DFT results

1. Ag(111) on SrF2(111) (fluorite structure): r2SCAN+rVV10 with HSE06 band edges electron barrier 3.48 eV